DFT results

| Crystal | Symmetry | System | Theory | Remark | Density of electronic states g(E) within roughly 0.2 eV on either side of the Fermi level [states/eV per atom] |
|---|---|---|---|---|---|
| YPt2Cu (100) | I4/mmm | 6.1 Å thick film | DFT (PBEsol) | doubtful | 0.523 |
| TiNiCuAl (110) | F-43m | 4.2 Å thick film | DFT-LDA | - | 0.813 |